Computed values

| Formula | Space group | System | Theory | Average DOS within approximately ±0.2 eV of the Fermi level [states/eV per atom] |
|---|---|---|---|---|
| Sn₂AgRh₂ | - | (100)-oriented film, thickness: approx. 11 Å, indexing: ordered cell, substitution: Ir for outermost Rh | r²SCAN | 0.502 |
| Zr₄GeSi | P4/mcc, tetragonal | (101) facet, slab thickness = 8.3 Å | r2SCAN+SOC | 0.751 |